Task: estimate the r2SCAN result for a (121)-oriented CsAsTeO₆ surface (No. 74) (remark: may be polar).
Answer: surface formation energy 0.93 J m-2

Task: estimate the r2SCAN result for a (111)-oriented MnGaGe surface (No. 129).
Answer: surface formation energy 0.93 J m-2